Relaxed structures from a DFT study of interstitial H near the interface of amorphous HfO2 on amorphous In2O3

They can include metastable forms and reference structures, such as a clean host or a free molecule. Learned potentials proposed many of the starting structures, and made any amorphous part.

A periodic cell (HHf40In52O158, charge -1), relaxed in r2SCAN:
251
Lattice="11 0 0 0 11 0 0 0 26.2338" pbc="T T T"
O 10.887 9.491 0.015
Hf 7.717 8.142 0.209
O 5.841 9.477 0.25
Hf 5.545 5.505 0.306
O 9.524 7.152 0.267
O 10.98 4.573 0.403
O 3.862 6.474 0.532
In 9.837 0.231 0.624
O 1.07 0.838 0.561
In 1.788 5.703 0.602
O 7.735 0.86 0.737
O 2.715 3.683 0.989
O 2.794 9.682 1.113
In 5.73 0.353 1.38
In 0.758 2.913 1.412
In 4.325 8.307 1.425
O 3.78 1.278 1.587
O 6.475 7.212 1.636
O 8.666 9.337 1.665
O 9.902 1.982 1.876
In 10.716 8.334 1.904
In 7.932 2.88 2.03
O 5.566 4.625 2.082
O 1.502 7.264 2.093
In 2.121 0.157 2.444
O 6.098 2.036 2.616
In 4.181 3.084 2.684
O 1.016 4.765 2.876
O 8.265 4.755 2.969
O 0.197 10.192 3.068
O 5.626 10.169 3.206
O 1.369 1.958 3.282
In 7.486 9.178 3.332
In 6.509 5.938 3.428
O 4.247 7.508 3.396
In 10.154 5.336 3.614
O 10.016 7.455 3.735
In 2.355 6.449 3.796
In 10.277 1.416 3.9
O 8.241 2.01 4.069
O 3.489 4.519 4.166
In 6.339 0.954 4.543
O 7.157 7.571 4.496
O 2.686 10.558 4.478
O 4.34 2.003 4.62
O 10.416 3.414 4.716
In 1.558 3.616 4.657
In 4.237 9.048 4.85
O 7.913 10.445 4.913
In 0.805 9.603 5.047
O 2.244 8.05 5.287
O 6.425 4.996 5.374
In 8.309 3.569 5.525
O 1.243 5.592 5.554
In 8.964 7.513 5.643
O 10.709 0.468 5.678
O 9.239 5.483 5.68
In 4.801 3.715 5.794
In 3.199 0.873 6.106
O 5.108 10.692 6.129
O 6.678 2.383 6.189
O 1.821 2.556 6.425
O 10.376 8.884 6.458
O 4.634 7.913 6.626
In 8.995 10.534 6.657
In 2.627 6.72 6.989
In 10.747 4.947 7.066
In 6.037 6.334 7.107
O 4.188 5.196 7.204
O 7.598 7.906 7.172
O 4.203 2.329 7.43
O 9.615 3.089 7.384
In 0.333 1.577 7.523
O 1.887 10.874 7.55
In 5.989 1.336 7.83
In 5.749 9.316 7.865
O 1.594 5.028 8.114
O 7.413 10.759 8.052
O 10.1 6.486 8.335
O 10.135 0.102 8.378
In 2.963 3.587 8.521
O 7.268 5.16 8.512
O 1.706 7.681 8.566
In 0.369 9.242 8.566
O 4.714 10.92 8.968
In 8.262 7.157 9.086
O 5.963 7.633 9.097
O 1.537 2.123 9.345
In 8.7 3.444 9.325
O 6.59 2.355 9.539
In 2.683 0.296 9.558
In 0.742 6.036 9.742
O 9.544 8.883 9.653
O 10.52 4.282 9.852
In 8.635 10.847 9.989
In 6.026 4.497 10.114
O 4.034 4.185 10.158
O 1.373 9.945 10.392
O 9.336 1.809 10.633
In 5.613 0.84 10.83
O 6.687 10.025 10.82
In 0.368 2.839 11.079
O 7.827 4.235 11.126
In 5.682 8.016 11.142
O 7.938 7.332 11.183
O 3.581 7.435 11.188
O 3.626 1.048 11.314
O 0.465 7.181 11.444
O 1.629 4.782 11.521
O 5.731 5.895 11.708
In 9.732 8.346 11.756
In 3.63 5.415 11.933
In 2.037 8.612 11.864
O 9.063 10.319 12.033
O 6.777 1.247 12.46
In 8.262 2.744 12.485
O 1.006 1.586 12.779
O 10.311 3.641 12.81
In 7.627 5.97 12.766
In 3.076 2.148 13.01
In 0.144 5.549 12.966
O 4.387 3.689 13.093
O 5.911 8.675 13.16
In 7.205 10.315 13.187
O 0.395 9.184 13.299
O 9.594 7.093 13.432
In 10.375 10.968 13.485
H 8.585 4.85 13.623
O 3.235 8.972 13.563
O 9.234 1.631 14.034
O 3.84 6.065 14.092
O 6.989 3.378 14.3
O 1.548 3.999 14.273
O 3.664 0.95 14.601
Hf 0.143 2.663 14.601
O 6.359 6.226 14.592
O 8.854 9.499 14.62
Hf 4.659 7.99 14.683
In 2.249 10.354 14.739
Hf 5.303 4.373 14.798
O 0.719 6.431 14.802
Hf 10.452 8.06 15.112
O 6.872 0.339 15.153
O 0.536 0.558 15.188
Hf 2.385 5.52 15.525
O 9.669 3.638 15.639
Hf 7.91 2.177 15.676
O 1.226 8.825 15.741
O 6.313 8.517 15.828
O 3.588 3.861 15.935
O 3.853 9.716 16.125
Hf 4.921 0.583 16.222
O 9.125 6.512 16.207
O 3.424 7.147 16.337
O 5.915 2.471 16.48
Hf 7.12 6.829 16.502
Hf 8.055 10.026 16.481
O 9.14 0.784 16.606
O 0.885 2.487 16.629
O 5.749 5.271 16.744
O 9.997 9.265 16.887
Hf 9.4 4.738 17.276
Hf 0.107 0.78 17.393
O 1.759 5.066 17.4
Hf 2.358 8.54 17.35
O 8.1 3.215 17.518
O 6.251 10.688 17.508
O 3.627 1.153 17.641
Hf 2.575 3.126 17.663
O 7.81 8.334 17.821
O 1.475 10.387 17.927
Hf 6.267 3.909 18.042
O 0.703 7.486 18.134
O 7.667 5.591 18.28
O 4.391 3.447 18.582
O 10.614 4.465 18.791
Hf 9.963 8.602 18.826
O 8.5 10.353 18.827
O 10.082 1.557 19.043
O 1.494 1.675 18.967
Hf 6.586 9.651 19.14
O 3.179 9.027 19.217
Hf 2.915 0.144 19.374
Hf 1.221 5.835 19.362
O 5.827 7.816 19.389
O 3.169 6.238 19.613
O 2.125 3.888 19.656
O 9.092 7.167 19.909
O 4.962 10.709 19.918
Hf 0.234 2.934 20.129
O 6.145 4.443 20.12
Hf 7.161 6.384 20.207
O 10.51 9.892 20.272
Hf 8.953 0.582 20.421
Hf 4.084 3.668 20.538
Hf 4.034 7.657 20.531
O 7.207 1.784 20.585
O 0.526 7.42 20.659
O 3.666 1.696 20.796
O 7.189 10.231 21.069
O 0.287 4.911 21.199
O 1.938 10.739 21.226
O 9.581 2.482 21.342
O 8.431 5.127 21.313
Hf 5.623 0.764 21.528
O 5.496 6.631 21.532
Hf 0.86 9.089 21.743
Hf 7.451 3.472 21.827
Hf 9.914 6.521 21.839
O 1.089 2.46 21.999
O 3.199 4.72 22.003
O 7.814 7.595 21.983
O 2.8 8.044 22.075
O 5.375 2.834 22.164
O 9.333 0.112 22.375
O 10.025 8.515 22.651
O 4.268 10.911 22.733
Hf 2.481 1.054 22.819
Hf 8.057 9.547 22.884
Hf 1.322 4.438 23.028
O 6.476 4.756 23.221
O 0.644 6.447 23.232
Hf 10.241 1.775 23.278
Hf 6.525 6.777 23.377
O 6.798 0.296 23.525
O 8.217 2.748 23.507
Hf 4.453 4.384 23.623
O 6.176 8.807 23.65
O 0.824 0.581 23.822
O 2.998 2.811 23.821
O 1.169 9.021 23.833
O 9.192 6.276 23.893
O 10.754 3.644 24.008
O 4.597 6.413 24.015
Hf 2.644 7.293 24.032
O 2.506 5.217 24.516
Hf 5.046 10.291 24.535
Hf 10.482 7.859 24.69
O 8.595 9.012 24.804
O 3.151 0.418 24.864
O 3.539 8.903 24.923
O 9.376 1.103 25.016
Hf 7.447 1.749 25.096
In 9.396 4.739 25.32
O 6.913 6.541 25.43
O 4.976 3.876 25.521
O 5.492 1.127 25.574
O 1.284 7.361 25.619
Hf 1.794 10.084 25.556
In 3.542 2.235 25.875
O 7.852 3.572 26.171

A periodic cell (HHf40In52O158, net moment 1 μB), relaxed in r2SCAN:
251
Lattice="11 0 0 0 11 0 0 0 26.2338" pbc="T T T"
O 10.891 9.472 0.004
O 9.546 7.111 0.225
Hf 7.723 8.143 0.181
O 5.909 9.448 0.178
Hf 5.594 5.478 0.331
O 0.03 4.577 0.428
In 1.855 5.702 0.546
In 9.861 0.222 0.625
O 1.08 0.797 0.57
O 3.933 6.471 0.574
O 7.758 0.847 0.736
O 2.748 3.663 0.984
O 2.835 9.623 1.118
In 5.754 0.299 1.367
In 0.791 2.89 1.407
In 4.422 8.304 1.522
O 3.805 1.237 1.579
O 6.519 7.174 1.65
O 8.667 9.279 1.663
O 9.916 1.974 1.899
In 10.723 8.278 1.879
In 7.936 2.84 2.064
O 5.641 4.522 2.078
O 1.506 7.2 2.08
In 2.139 0.097 2.445
O 6.149 1.904 2.675
In 4.239 2.998 2.693
O 1.055 4.706 2.922
O 8.279 4.712 3.014
O 5.476 9.886 2.998
O 0.189 10.136 3.038
O 1.382 1.899 3.258
In 7.408 9.094 3.275
O 4.285 7.328 3.45
In 6.479 5.87 3.456
In 10.18 5.266 3.611
O 10.07 7.391 3.736
In 2.37 6.354 3.772
In 10.303 1.388 3.914
O 8.264 1.987 4.146
O 3.551 4.41 4.161
O 7.147 7.512 4.496
O 2.631 10.491 4.488
O 4.409 1.902 4.63
In 1.624 3.515 4.645
In 6.374 0.931 4.669
O 10.463 3.376 4.756
In 4.178 8.939 4.832
O 7.843 10.372 4.855
In 0.757 9.502 5.003
O 2.215 7.967 5.267
O 6.479 4.904 5.401
In 8.35 3.545 5.572
O 1.377 5.492 5.591
In 8.955 7.454 5.58
O 10.671 0.385 5.682
O 9.338 5.446 5.738
In 4.838 3.615 5.809
O 5.033 10.519 6.041
In 3.224 0.776 6.128
O 6.765 2.317 6.353
O 1.812 2.397 6.36
O 10.333 8.821 6.474
In 8.949 10.495 6.621
O 4.589 7.809 6.66
In 10.91 4.845 7.013
In 2.685 6.623 6.991
In 6.04 6.265 7.121
O 4.249 5.101 7.195
O 7.651 7.67 7.174
O 4.223 2.236 7.376
O 9.745 3.102 7.448
In 0.353 1.526 7.539
O 1.858 10.832 7.651
In 5.585 9.322 7.853
O 7.298 10.592 7.93
In 6.096 1.492 8.155
O 1.664 4.878 8.182
O 10.076 0.091 8.395
O 1.615 7.611 8.486
O 7.222 5.082 8.639
O 10.082 6.129 8.577
In 0.389 9.287 8.56
In 3.23 3.548 8.698
O 4.684 10.914 9.024
In 8.21 7.133 9.125
O 5.978 7.676 9.127
In 8.699 3.598 9.268
O 1.603 2.183 9.415
In 2.67 0.32 9.639
O 7.757 1.74 9.557
O 9.539 8.794 9.602
O 5.221 2.628 9.803
In 1.01 6.011 9.801
In 8.452 10.723 9.849
O 10.419 4.455 10.033
O 3.886 4.988 10.018
In 5.903 4.568 10.263
O 1.314 9.956 10.416
O 6.606 10.037 10.904
In 5.485 0.862 10.971
H 9.833 1.957 10.96
In 0.436 2.925 11.146
O 7.939 7.35 11.209
In 5.66 8.061 11.183
O 7.797 4.261 11.254
O 3.559 7.558 11.331
O 3.496 0.89 11.533
O 0.517 7.172 11.457
O 1.656 4.725 11.575
In 9.74 8.327 11.742
O 5.756 5.971 11.841
In 1.987 8.717 11.937
O 9.083 10.387 11.918
In 3.64 5.556 12.05
O 6.785 1.247 12.502
In 8.277 2.682 12.468
O 0.986 1.675 12.845
In 7.692 5.922 12.764
O 10.201 3.784 12.904
In 0.212 5.587 12.988
In 3.056 2.249 13.074
O 4.428 3.758 13.086
O 5.843 8.724 13.222
In 7.222 10.297 13.173
O 0.213 9.105 13.274
In 10.396 0.003 13.417
O 9.507 6.893 13.407
O 3.129 9.155 13.621
O 9.266 1.65 14.024
O 7.193 3.554 14.175
O 3.985 6.155 14.19
O 1.562 4.06 14.266
Hf 0.133 2.729 14.619
O 6.729 6.08 14.606
O 8.807 9.488 14.593
O 3.656 1.095 14.673
Hf 5.391 4.396 14.808
O 0.791 6.533 14.768
Hf 4.548 8.192 14.751
In 2.25 10.522 14.882
Hf 10.451 8.099 15.125
O 6.891 0.423 15.152
O 0.478 0.599 15.176
Hf 7.937 2.268 15.635
Hf 2.432 5.582 15.555
O 9.674 3.698 15.67
O 1.206 8.901 15.728
O 6.25 8.523 15.839
O 3.596 3.926 15.926
O 3.895 9.821 16.112
Hf 4.95 0.688 16.224
O 5.905 2.677 16.269
O 9.223 6.597 16.264
O 3.363 7.258 16.358
Hf 7.153 6.889 16.47
Hf 8.069 10.128 16.47
O 9.133 0.883 16.595
O 0.905 2.518 16.608
O 5.695 5.417 16.715
O 10.018 9.377 16.857
Hf 9.399 4.802 17.305
Hf 0.097 0.838 17.406
O 1.752 5.12 17.391
Hf 2.264 8.577 17.402
O 8.047 3.286 17.494
O 6.277 10.788 17.5
O 3.677 1.233 17.654
Hf 2.581 3.181 17.662
O 7.84 8.421 17.778
O 1.52 10.479 17.865
Hf 6.246 4.044 18.009
O 0.661 7.538 18.143
O 7.654 5.669 18.25
O 4.405 3.509 18.559
O 10.62 4.502 18.797
Hf 9.904 8.659 18.792
O 8.508 10.424 18.804
O 10.086 1.61 19.043
O 1.503 1.727 18.953
Hf 6.593 9.708 19.125
O 3.161 9.09 19.208
Hf 2.935 0.2 19.379
Hf 1.222 5.872 19.388
O 5.851 7.87 19.363
O 2.143 3.938 19.648
O 3.162 6.317 19.578
O 9.085 7.216 19.892
O 4.974 10.732 19.92
Hf 0.249 2.97 20.145
O 6.15 4.495 20.091
Hf 7.161 6.431 20.224
O 10.518 9.916 20.234
Hf 8.961 0.624 20.427
Hf 4.107 3.697 20.535
Hf 4.05 7.717 20.508
O 7.221 1.812 20.589
O 0.542 7.428 20.676
O 3.687 1.732 20.772
O 7.216 10.253 21.047
O 0.301 4.928 21.201
O 1.939 10.784 21.207
O 9.595 2.511 21.349
O 8.451 5.146 21.273
Hf 5.642 0.791 21.54
O 5.497 6.684 21.51
Hf 0.866 9.123 21.724
Hf 7.474 3.499 21.827
Hf 9.919 6.541 21.837
O 1.108 2.493 21.998
O 3.211 4.74 21.997
O 7.827 7.599 21.981
O 2.81 8.088 22.043
O 5.39 2.863 22.149
O 9.351 0.134 22.368
O 10.036 8.536 22.63
O 4.271 10.943 22.725
Hf 2.48 1.069 22.832
Hf 8.071 9.568 22.873
Hf 1.332 4.451 23.04
O 6.482 4.79 23.183
O 0.663 6.462 23.233
Hf 10.246 1.801 23.293
Hf 6.52 6.804 23.377
O 6.806 0.32 23.503
O 8.216 2.766 23.508
Hf 4.468 4.399 23.62
O 6.185 8.833 23.604
O 0.822 0.611 23.813
O 3.016 2.824 23.821
O 1.181 9.048 23.808
O 9.217 6.282 23.876
O 10.764 3.67 24.023
O 4.595 6.433 23.979
Hf 2.659 7.317 23.993
O 2.523 5.234 24.526
Hf 5.059 10.296 24.523
Hf 10.506 7.871 24.668
O 8.609 9.007 24.784
O 3.151 0.412 24.873
O 3.562 8.91 24.881
O 9.385 1.117 25.021
Hf 7.463 1.773 25.11
In 9.425 4.795 25.371
O 6.918 6.533 25.418
O 5.012 3.878 25.504
O 5.512 1.123 25.579
O 1.33 7.407 25.604
Hf 1.824 10.041 25.58
In 3.572 2.227 25.872
O 7.88 3.582 26.195

A periodic cell (HHf40In52O158, charge +1), relaxed in r2SCAN:
251
Lattice="11 0 0 0 11 0 0 0 26.2338" pbc="T T T"
O 10.891 9.472 0.004
O 9.552 7.104 0.222
Hf 7.73 8.138 0.179
O 5.907 9.438 0.189
Hf 5.632 5.446 0.339
O 0.043 4.576 0.437
In 1.875 5.694 0.506
In 9.863 0.225 0.626
O 1.082 0.797 0.58
O 3.966 6.438 0.569
O 7.759 0.848 0.739
O 2.755 3.658 0.998
O 2.837 9.613 1.123
In 5.758 0.293 1.372
In 0.795 2.893 1.425
In 4.427 8.287 1.485
O 3.809 1.23 1.585
O 6.554 7.157 1.654
O 8.678 9.271 1.663
O 9.918 1.977 1.906
In 10.733 8.263 1.868
In 7.941 2.848 2.085
O 5.667 4.503 2.095
O 1.512 7.175 2.052
In 2.138 0.098 2.442
O 6.156 1.897 2.679
In 4.241 2.992 2.695
O 1.061 4.698 2.957
O 5.49 9.883 3.016
O 0.194 10.124 3.031
O 8.293 4.7 3.099
O 1.385 1.897 3.28
In 7.423 9.083 3.274
O 4.318 7.309 3.418
In 6.477 5.881 3.46
In 10.203 5.27 3.663
In 2.399 6.329 3.727
O 10.099 7.394 3.758
In 10.305 1.38 3.917
O 8.271 1.976 4.157
O 3.553 4.411 4.173
O 7.165 7.511 4.513
O 2.633 10.486 4.488
O 4.416 1.901 4.624
In 6.39 0.925 4.662
In 1.616 3.513 4.677
O 10.456 3.365 4.78
In 4.205 8.951 4.777
O 7.861 10.358 4.857
In 0.763 9.475 4.98
O 2.239 7.949 5.192
O 6.493 4.909 5.405
In 8.379 3.562 5.569
O 1.372 5.478 5.638
In 8.97 7.454 5.587
O 10.691 0.377 5.686
In 4.858 3.613 5.795
O 9.385 5.457 5.846
O 5.037 10.525 6.029
In 3.217 0.777 6.111
O 6.794 2.327 6.353
O 1.823 2.428 6.41
O 10.367 8.805 6.49
O 4.628 7.797 6.591
In 8.971 10.487 6.613
In 2.721 6.633 6.892
In 10.952 4.881 7.143
In 6.064 6.26 7.088
O 4.259 5.093 7.206
O 7.682 7.644 7.205
O 4.235 2.227 7.341
In 0.35 1.523 7.549
O 9.786 3.117 7.53
O 1.86 10.849 7.656
In 5.583 9.313 7.813
O 7.306 10.57 7.908
In 6.079 1.471 8.109
O 1.678 4.944 8.307
O 10.068 0.086 8.403
O 1.765 7.703 8.406
In 3.23 3.54 8.648
O 7.22 5.069 8.639
In 0.406 9.285 8.552
O 10.105 5.97 8.867
O 4.706 10.921 8.993
In 8.204 7.089 9.148
O 5.921 7.663 9.111
In 8.661 3.511 9.323
O 1.646 2.201 9.415
In 2.691 0.315 9.627
O 7.65 1.67 9.621
O 9.547 8.76 9.567
O 5.167 2.696 9.755
In 8.43 10.663 9.826
O 10.144 4.913 9.92
In 1.818 6.263 9.948
O 3.793 5.031 10.04
In 5.856 4.623 10.213
O 1.34 9.941 10.402
H 9.955 2.286 10.489
In 5.546 0.913 10.907
O 6.575 10.024 10.904
In 0.505 3.007 11.107
In 5.599 8.069 11.147
O 3.381 7.441 11.245
O 7.902 7.381 11.203
O 7.713 4.253 11.276
O 0.558 7.181 11.419
O 3.561 0.832 11.504
O 1.673 4.736 11.592
In 9.76 8.307 11.694
O 5.713 6 11.81
O 9.076 10.381 11.889
In 1.944 8.761 11.997
In 3.678 5.481 12.184
O 6.764 1.244 12.515
In 8.193 2.736 12.545
O 1.024 1.746 12.798
O 10.183 3.778 12.795
In 7.645 5.973 12.76
In 0.188 5.609 12.937
In 3.098 2.163 13.033
O 4.444 3.703 13.123
In 7.169 10.27 13.136
O 5.794 8.678 13.189
O 0.184 9.093 13.284
O 9.487 6.893 13.373
In 10.261 10.929 13.525
O 3.137 9.141 13.626
O 9.257 1.674 14.008
O 7.172 3.545 14.24
O 3.976 6.14 14.22
O 1.513 4.119 14.268
Hf 0.148 2.728 14.576
O 6.689 6.071 14.608
O 8.783 9.504 14.559
O 3.653 1.069 14.679
O 0.772 6.545 14.744
Hf 4.545 8.189 14.791
Hf 5.377 4.37 14.874
In 2.241 10.51 14.901
O 0.475 0.604 15.138
Hf 10.442 8.071 15.124
O 6.88 0.415 15.153
Hf 2.391 5.578 15.567
Hf 7.939 2.244 15.669
O 9.676 3.675 15.655
O 1.193 8.896 15.729
O 6.284 8.525 15.809
O 3.572 3.924 15.934
O 3.9 9.805 16.116
Hf 4.946 0.683 16.238
O 9.198 6.567 16.24
O 5.898 2.661 16.307
O 3.348 7.256 16.363
Hf 7.152 6.871 16.485
Hf 8.04 10.099 16.469
O 9.141 0.846 16.579
O 0.92 2.511 16.576
O 5.697 5.398 16.743
O 9.976 9.313 16.828
Hf 9.404 4.779 17.296
Hf 0.1 0.861 17.407
O 1.721 5.114 17.394
Hf 2.241 8.569 17.416
O 8.058 3.264 17.509
O 6.266 10.773 17.504
O 3.667 1.229 17.659
Hf 2.573 3.179 17.675
O 7.813 8.401 17.785
O 1.501 10.48 17.852
Hf 6.258 4.025 18.044
O 0.642 7.53 18.139
O 7.665 5.651 18.255
O 4.399 3.515 18.563
O 10.611 4.492 18.799
Hf 9.889 8.655 18.794
O 8.501 10.412 18.794
O 1.491 1.732 18.945
O 10.077 1.61 19.038
Hf 6.583 9.701 19.138
O 3.143 9.097 19.207
Hf 2.927 0.199 19.387
Hf 1.207 5.869 19.398
O 5.837 7.864 19.357
O 3.143 6.328 19.561
O 2.135 3.938 19.654
O 9.074 7.221 19.896
O 4.965 10.723 19.927
O 6.145 4.492 20.103
Hf 0.238 2.97 20.154
Hf 7.156 6.431 20.232
O 10.509 9.918 20.229
Hf 8.954 0.619 20.425
Hf 4.099 3.693 20.542
Hf 4.04 7.716 20.501
O 7.212 1.812 20.585
O 0.531 7.427 20.674
O 3.681 1.728 20.769
O 7.216 10.253 21.048
O 0.291 4.926 21.203
O 1.926 10.792 21.206
O 9.585 2.507 21.35
O 8.445 5.144 21.275
Hf 5.638 0.79 21.547
O 5.488 6.687 21.503
Hf 0.857 9.125 21.72
Hf 7.469 3.498 21.833
Hf 9.912 6.54 21.845
O 1.102 2.494 22.001
O 3.206 4.741 21.999
O 7.819 7.596 21.986
O 2.801 8.097 22.032
O 5.382 2.86 22.154
O 9.346 0.134 22.367
O 10.031 8.536 22.629
O 4.263 10.943 22.728
Hf 2.47 1.069 22.841
Hf 8.069 9.569 22.878
Hf 1.327 4.449 23.044
O 6.473 4.793 23.182
O 0.669 6.465 23.229
Hf 10.238 1.803 23.298
Hf 6.502 6.809 23.377
O 6.8 0.326 23.502
O 8.21 2.772 23.518
Hf 4.462 4.397 23.624
O 6.184 8.838 23.609
O 0.813 0.617 23.822
O 3.008 2.824 23.826
O 1.18 9.056 23.801
O 9.229 6.282 23.88
O 10.76 3.673 24.028
O 4.58 6.435 23.96
Hf 2.657 7.323 23.978
O 2.518 5.235 24.532
Hf 5.055 10.3 24.523
Hf 10.508 7.875 24.664
O 8.614 9.009 24.786
O 3.146 0.409 24.878
O 3.564 8.906 24.883
O 9.377 1.125 25.027
Hf 7.456 1.782 25.121
In 9.434 4.801 25.384
O 6.916 6.535 25.412
O 5.017 3.866 25.504
O 5.51 1.117 25.586
O 1.338 7.42 25.597
Hf 1.825 10.032 25.585
In 3.567 2.22 25.878
O 7.869 3.605 26.218

A periodic cell (HHf40In52O158, net moment 1 μB), relaxed in r2SCAN:
251
Lattice="11 0 0 0 11 0 0 0 26.2338" pbc="T T T"
O 9.534 7.154 0.25
Hf 7.725 8.152 0.205
O 5.847 9.476 0.242
Hf 5.603 5.49 0.318
O 10.99 4.6 0.423
O 3.913 6.463 0.5
In 9.841 0.245 0.628
O 1.071 0.843 0.56
In 1.825 5.709 0.558
O 7.733 0.89 0.734
O 2.719 3.696 0.985
O 2.803 9.687 1.101
In 5.73 0.352 1.383
In 0.767 2.924 1.412
In 4.322 8.298 1.402
O 3.782 1.286 1.582
O 6.52 7.18 1.614
O 8.683 9.36 1.639
O 9.909 2.005 1.878
In 10.751 8.333 1.878
In 7.924 2.874 2.031
O 5.574 4.618 2.094
O 1.548 7.258 2.064
In 2.131 0.159 2.445
O 6.096 2.029 2.625
In 4.19 3.077 2.698
O 1.013 4.774 2.911
O 0.215 10.183 3.047
O 8.197 4.698 3.139
O 5.634 10.16 3.206
O 1.372 1.963 3.283
In 7.522 9.21 3.319
O 4.314 7.452 3.38
In 6.38 6.002 3.461
In 10.138 5.354 3.59
O 10.024 7.465 3.707
In 2.374 6.427 3.775
In 10.29 1.432 3.912
O 8.248 1.965 4.053
O 3.5 4.512 4.176
O 7.148 7.612 4.486
O 2.709 10.542 4.475
In 6.348 0.949 4.556
O 4.36 1.997 4.642
O 10.408 3.437 4.75
In 1.563 3.607 4.666
In 4.274 9.032 4.831
O 7.91 10.429 4.945
In 0.813 9.577 5.018
O 2.271 8.033 5.246
In 8.234 3.658 5.35
O 6.366 5.041 5.406
O 1.299 5.582 5.602
In 8.941 7.548 5.619
O 10.74 0.457 5.678
O 9.226 5.519 5.682
In 4.781 3.706 5.828
In 3.214 0.854 6.109
O 6.712 2.423 6.203
O 5.134 10.691 6.155
O 1.86 2.538 6.421
O 10.389 8.871 6.465
O 4.641 7.893 6.624
In 9.022 10.548 6.661
In 10.756 4.958 6.999
In 2.649 6.719 6.966
In 6.026 6.308 7.168
O 7.597 7.87 7.201
O 4.161 5.172 7.275
In 0.362 1.571 7.52
O 4.218 2.31 7.475
O 9.742 3.09 7.458
O 1.902 10.878 7.588
In 6.01 1.316 7.813
In 5.766 9.287 7.867
O 7.437 10.746 8.093
O 1.509 4.926 8.209
O 10.154 0.084 8.398
O 10.135 6.429 8.375
In 2.994 3.592 8.567
O 7.316 5.102 8.584
O 1.745 7.679 8.554
In 0.396 9.249 8.555
O 4.733 10.901 8.981
In 8.301 7.142 9.09
O 5.953 7.585 9.117
In 8.612 3.317 9.199
O 1.497 2.147 9.392
In 2.683 0.3 9.566
O 6.635 2.363 9.559
In 0.798 6.107 9.732
O 9.596 8.832 9.705
In 8.669 10.768 9.995
O 10.279 4.411 10.137
O 4.079 4.137 10.222
In 6.067 4.493 10.181
O 1.379 9.936 10.409
O 9.351 1.808 10.608
In 5.617 0.773 10.797
H 9.653 4.659 10.847
O 6.683 9.953 10.863
In 0.39 2.801 11.123
O 7.947 7.268 11.193
In 5.67 7.965 11.163
O 3.642 1.045 11.301
O 7.891 4.281 11.298
O 3.553 7.392 11.261
O 1.642 4.715 11.483
O 0.477 7.135 11.484
O 5.741 5.868 11.759
In 9.704 8.261 11.824
In 2.006 8.613 11.88
In 3.65 5.386 11.968
O 9.032 10.286 12.067
In 8.283 2.58 12.414
O 6.717 1.206 12.466
O 1.054 1.638 12.814
O 10.246 3.684 12.83
In 7.667 5.867 12.784
In 3.126 2.155 12.972
In 0.272 5.511 13.004
O 4.427 3.7 13.143
O 5.843 8.63 13.191
In 7.141 10.257 13.171
O 0.224 9.026 13.316
O 9.516 6.782 13.434
O 3.149 9.08 13.558
In 10.278 10.845 13.62
O 9.277 1.615 14.019
O 7.203 3.508 14.157
O 3.993 6.098 14.18
O 1.538 4.066 14.264
O 3.686 1.007 14.597
Hf 0.164 2.67 14.584
O 6.711 6.037 14.615
O 8.808 9.397 14.644
Hf 4.543 8.11 14.735
Hf 5.394 4.336 14.819
O 0.807 6.498 14.789
In 2.255 10.454 14.803
O 6.901 0.369 15.13
O 0.514 0.563 15.179
Hf 10.473 8.017 15.166
Hf 7.946 2.236 15.61
O 9.695 3.656 15.636
Hf 2.451 5.54 15.55
O 1.215 8.882 15.736
O 6.231 8.47 15.828
O 3.591 3.872 15.935
O 3.875 9.776 16.088
Hf 4.937 0.641 16.201
O 5.908 2.628 16.256
O 9.22 6.552 16.272
O 3.373 7.221 16.354
Hf 7.147 6.852 16.479
Hf 8.074 10.089 16.49
O 9.148 0.84 16.575
O 0.914 2.484 16.595
O 5.694 5.373 16.733
O 10.033 9.352 16.888
Hf 9.409 4.751 17.278
Hf 0.107 0.809 17.41
O 1.761 5.089 17.391
Hf 2.291 8.563 17.392
O 8.052 3.248 17.468
O 6.265 10.749 17.483
O 3.663 1.19 17.625
Hf 2.582 3.152 17.657
O 7.835 8.389 17.776
O 1.508 10.442 17.902
Hf 6.255 4 18.015
O 0.675 7.512 18.119
O 7.664 5.626 18.254
O 4.413 3.453 18.562
O 10.622 4.478 18.782
Hf 9.935 8.639 18.815
O 8.498 10.404 18.806
O 10.083 1.594 19.035
O 1.502 1.708 18.952
Hf 6.585 9.694 19.128
O 3.186 9.076 19.204
Hf 2.934 0.182 19.38
Hf 1.221 5.854 19.368
O 5.845 7.858 19.364
O 2.143 3.92 19.645
O 3.158 6.301 19.57
O 9.074 7.207 19.897
O 4.978 10.744 19.909
Hf 0.246 2.957 20.137
O 6.145 4.482 20.088
Hf 7.158 6.418 20.213
O 10.509 9.923 20.248
Hf 8.956 0.615 20.424
Hf 4.103 3.685 20.531
Hf 4.041 7.696 20.51
O 7.217 1.812 20.587
O 0.52 7.443 20.64
O 3.674 1.721 20.786
O 7.206 10.253 21.051
O 0.296 4.929 21.183
O 1.937 10.771 21.208
O 9.592 2.503 21.344
O 8.444 5.146 21.283
Hf 5.64 0.79 21.539
O 5.494 6.669 21.5
Hf 0.863 9.115 21.727
Hf 7.465 3.501 21.829
Hf 9.916 6.543 21.833
O 1.101 2.486 21.992
O 3.209 4.739 21.982
O 7.816 7.605 21.984
O 2.799 8.082 22.042
O 5.386 2.861 22.15
O 9.339 0.136 22.372
O 10.028 8.538 22.631
O 4.269 10.935 22.722
Hf 2.484 1.077 22.82
Hf 8.064 9.569 22.878
Hf 1.332 4.457 23.022
O 6.474 4.796 23.187
O 0.669 6.473 23.201
Hf 10.243 1.799 23.288
Hf 6.502 6.816 23.37
O 6.799 0.335 23.506
O 8.222 2.788 23.513
Hf 4.456 4.411 23.614
O 6.173 8.847 23.621
O 0.825 0.609 23.818
O 3.005 2.835 23.81
O 1.173 9.05 23.813
O 9.23 6.29 23.88
O 10.769 3.669 24.011
O 4.577 6.448 23.956
Hf 2.641 7.322 24.003
O 2.514 5.239 24.508
Hf 5.043 10.312 24.53
Hf 10.489 7.883 24.675
O 8.595 9.02 24.788
O 3.152 0.442 24.857
O 3.541 8.925 24.904
O 9.37 1.13 25.018
Hf 7.443 1.783 25.1
In 9.414 4.774 25.331
O 6.917 6.562 25.398
O 4.999 3.887 25.5
O 5.497 1.136 25.573
O 1.294 7.383 25.6
Hf 1.796 10.103 25.553
In 3.554 2.255 25.873
O 7.843 3.624 26.187
O 10.888 9.503 26.226
